formula	system	method	remark	EA [eV]
CdMgCl₄	nanosheet, in-plane strain: +0.8%, biaxial	HSE06 hybrid DFT	-	3.35
Ga₃TeSeS	nanosheet	DFT-LDA	-	3.96
Cu₂MnBr₆	nanosheet, using the Cu₂ReBr₆ cell parameters	DFT (PBE)	-	5.94
Ti₂S₃Se	nanosheet, using the Hf₂S₃Se cell parameters	HSE06 hybrid DFT	-	5.20
PtSeTe	sheet	r2SCAN meta-GGA	doubtful	4.70
WSSe	nanosheet	HSEsol	doubtful	3.14
germanium selenide	nanosheet, uniaxial Δa/a0 = +1.5%, with a the shortest lattice vector	DFT (PBEsol)	-	3.54
bismuth telluroiodide	nanosheet, in-plane strain: -1%, biaxial	DFT (PBEsol)	doubtful	4.25
indium monosulfide	nanosheet, in-plane strain: +6%, biaxial	HSE06@PBE	-	4.91
HfSeTe	nanosheet	HSE03	-	4.67
Al₂SeS	nanosheet, in-plane strain: +2%, biaxial	r2SCAN meta-GGA	-	3.88
Cu₂WS₂Se₂	nanosheet, in-plane strain: +1.6%, biaxial	PW91	doubtful	4.11
GeBi₂Te₄	nanosheet, in-plane strain: +2%, biaxial	HSE06 hybrid DFT	doubtful	4.55
HAlO₂	nanosheet, in-plane uniaxial ε = -1.2%, ⊥ shortest lattice translation	revPBE	-	1.05
WSeTe	nanosheet, in-plane strain: +1.2%, biaxial	DFT (PBEsol)	-	3.74
WSe2	sheet	r2SCAN meta-GGA	-	3.69
gold(I) chloride	nanosheet, using the AuBr cell parameters	PBE0@PBE	-	2.76
MoSSe	sheet, +2% biaxial strain in its plane	DFT (PBEsol)	-	4.28
GST124	nanosheet	DFT-LDA	-	4.30
GeSSe	nanosheet, in-plane strain: +2%, biaxial	PW91	doubtful	6.09
TiPtSe₂Te₂	nanosheet, uniaxial Δa/a0 = +2%, with a the shortest lattice vector	r2SCAN meta-GGA	doubtful	4.44
CdI2	sheet	DFT (PBEsol)	-	3.85
MoS3	sheet	r2SCAN+rVV10	-	5.46
Ga2SeS	sheet	DFT (PBE)	doubtful	3.75